First-principles data

[r2SCAN+rVV10] Cu2SnTe3 in No. 44: mass density = 6.16 g/cm3, energy relative to the most stable decomposition products = 18 meV atom⁻¹, cohesive energy = 3.36 eV per atom [experiment: Cu2SnTe3 (cubic, F-43m): density 6.28 g/cm³ (calculated from X-ray cell)]
[DFT-r2SCAN] LiIn2SbO6 in No. 31: mass density = 6.18 g/cm3, energy relative to the most stable decomposition products = -13 meV atom⁻¹, cohesive energy = 4.46 eV per atom